DFT-r2SCAN gives Ta3B2P [P63/mmc] a mean Bader basin volume (Ta) of 12.4 Å³, a mean Bader basin volume (B) of 12.2 Å³ and a mean Bader basin volume (P) of 18.2 Å³.
DFT-r2SCAN predicts that Ti<sub>4</sub>Mo<sub>2</sub>Zn<sub>3</sub>C<sub>3</sub> [C2/c] has a mean Bader basin volume (Ti) of 10.0 Å³, a mean Bader basin volume (Mo) of 14.8 Å³, a mean Bader basin volume (Zn) of 19.2 Å³ and a mean Bader basin volume (C) of 11.4 Å³.
r²SCAN+rVV10 gives Cd<sub>5</sub>Te<sub>4</sub>Se [P3m1] a mean Bader basin volume (Cd) of 24.0 Å³, a mean Bader basin volume (Te) of 43.9 Å³ and a mean Bader basin volume (Se) of 37.2 Å³.
DFT-r2SCAN predicts that La2Fe2Ga [Immm] has a mean Bader basin volume (La) of 24.3 Å³, a mean Bader basin volume (Fe) of 19.7 Å³ and a mean Bader basin volume (Ga) of 23.4 Å³.